Simulation summary

When Mg$_{3}$RbCsSiAs$_{4}$ (P2) is calculated with PET-OMat-S (machine-learned potential), the formation energy from the elements is -0.55 eV atom⁻¹.

We ran SCAN+rVV10 on Ga$_{5}$PAs$_{3}$Sb (Imm2) and found that its formation energy from the elements is -0.30 eV atom⁻¹.

When ZrHf$_{2}$S$_{2}$Se$_{4}$ (P3m1) is calculated with rSCAN (remark: doubtful: it includes the strain energy of another functional's geometry), the formation energy from the elements is -1.65 eV atom⁻¹.

We ran DFT (PBEsol) on AgPS (Pnma) and found that its formation energy from the elements is -0.12 eV atom⁻¹.

When ZrCaP$_{2}$O$_{8}$ (P-3m1) is calculated with MS-PBEl, the formation energy from the elements is -2.76 eV atom⁻¹.

We ran DFT (PBEsol) on AlMo$_{4}$TiC$_{2}$ (P-6m2) and found that its formation energy from the elements is -0.17 eV atom⁻¹.

When ordered As$_{0.5}$P$_{1.5}$Bi (Cm) is calculated with r²SCAN+D3(BJ), the formation energy from the elements is 0.13 eV atom⁻¹.

We ran PET-OMAD-S (machine-learned potential) on Hf4CN (I-4m2) and found that its formation energy from the elements is -1.03 eV atom⁻¹.

When WRbCsF$_{6}$ (P3m1) is calculated with OFR2, the formation energy from the elements is -2.55 eV atom⁻¹.

When GaPd$_{3}$Ca$_{2}$ (R-3m) is calculated with SCAN, the formation energy from the elements is -0.85 eV atom⁻¹.

We ran N12 on SnGe$_{3}$Se$_{2}$Te$_{2}$ (R3m) (remark: doubtful: it includes the strain energy of another functional's geometry) and found that its formation energy from the elements is -0.16 eV atom⁻¹.

When CrYF$_{6}$ (Fm-3m) is calculated with r2SCAN meta-GGA, the formation energy from the elements is -3.75 eV atom⁻¹.

When ordered CaS$_{0.2}$Se$_{0.8}$ (Immm) is calculated with HSE06 hybrid DFT (remark: doubtful: it includes the strain energy of another functional's geometry), the formation energy from the elements is -2.23 eV atom⁻¹.

When Sn$_{4}$PbS$_{5}$ (R-3m) is calculated with r2SCAN meta-GGA, the formation energy from the elements is -0.46 eV atom⁻¹.

When Cd$_{2}$MgAsClI$_{2}$ (Pm) is calculated with r2SCAN meta-GGA, the formation energy from the elements is -0.92 eV atom⁻¹.

We ran r2SCAN meta-GGA on In$_{3}$PdRh$_{2}$Mg$_{3}$ (P-62m) and found that its formation energy from the elements is -0.46 eV atom⁻¹.

When SrMgPdGe2 (I-4m2) is calculated with PET-MAD-S 1.6 (machine-learned potential), the formation energy from the elements is -0.64 eV atom⁻¹.

When WNbAs2P2 (Cm) is calculated with AM05 (remark: doubtful: it includes the strain energy of another functional's geometry), the formation energy from the elements is -0.44 eV atom⁻¹.

We ran r2SCAN meta-GGA on LuPdSn (P-62m) and found that its formation energy from the elements is -0.93 eV atom⁻¹.

We ran SevenNet-0 (machine-learned potential) on HgCd3SeTe3 (R3m) and found that its formation energy from the elements is -0.42 eV atom⁻¹.

We ran HSE06 hybrid DFT on GaInZnS$_{4}$ (I-4) and found that its formation energy from the elements is -0.79 eV atom⁻¹.

We ran r2SCAN meta-GGA on PdAl4Si (R-3m) and found that its formation energy from the elements is -0.31 eV atom⁻¹.

We ran PET-MAD-S 1.6+D3(BJ) (machine-learned potential) on monoclinic ordered Cd$_{0.2}$Hg$_{0.8}$S$_{0.2}$Se$_{0.2}$Te$_{0.6}$ (Cm, No. 8) and found that its formation energy from the elements is -0.30 eV atom⁻¹.

We ran PET-MAD-S 1.6 (machine-learned potential) on ScPt2Cu (I4/mmm) and found that its formation energy from the elements is -0.91 eV atom⁻¹.

We ran vdW-DF-cx on CuAg$_{2}$SiTe$_{4}$ (I-42m) (remark: doubtful: it includes the strain energy of another functional's geometry) and found that its formation energy from the elements is 0.02 eV atom⁻¹.

When Cu2ZnPbS4 (I-42m) is calculated with rSCAN (remark: doubtful: it includes the strain energy of another functional's geometry), the formation energy from the elements is -0.48 eV atom⁻¹.

When AgCsO$_{2}$ (C2/c) is calculated with SevenNet-l3i5+D3(BJ) (machine-learned potential), the formation energy from the elements is -0.65 eV atom⁻¹.

We ran r2SCAN meta-GGA on ZnCu$_{4}$Hf (F-43m) and found that its formation energy from the elements is -0.17 eV atom⁻¹.

When In3P2Sb (P3m1) is calculated with r2SCAN meta-GGA, the formation energy from the elements is -0.28 eV atom⁻¹.

We ran TPSS on BaPdAgCd (R3m) and found that its formation energy from the elements is -0.33 eV atom⁻¹.

We ran r²SCAN+SOC on AuAg$_{3}$CsRbAs$_{2}$ (Cm) and found that its formation energy from the elements is -0.25 eV atom⁻¹.

When ZrSc$_{2}$Ba$_{3}$O$_{9}$ (P-3m1) is calculated with DFT-LDA (remark: doubtful: it includes the strain energy of another functional's geometry), the formation energy from the elements is -3.55 eV atom⁻¹.